DFT results

Formula; Space group; System; Method; Result
hexagonal Zr2RuAl3 (10-11); P6_3/mmc; terminated by Zr over 2 Al and, on the other side, terminated by Zr over Al; r2SCAN; "mean surface excess energy per unit area 1.96 J m⁻²; mean tensile surface stress τ (in-plane average) 1.4 N/m"
CsCl-type RuSi; Pm-3m; neutral Ru vacancy, Ru-rich; r2SCAN; "formation energy without structural relaxation 2.49 eV; change in net magnetisation 0.0 μB"
Tl2CoBr2F2; C2/m; -; r2SCAN+U+rVV10; "energy above the convex hull 70 meV/atom; crystallographic density D_x 6.88 g/cm³; formation energy per atom including spin-orbit coupling -1.425 eV/atom"
TaCo1.5Ir1.5; Pm-3m; random alloy; r2SCAN; "site-averaged size of the atomic-sphere spin moment on tantalum 0.18 μB; site-averaged size of the atomic-sphere spin moment on cobalt 1.16 μB"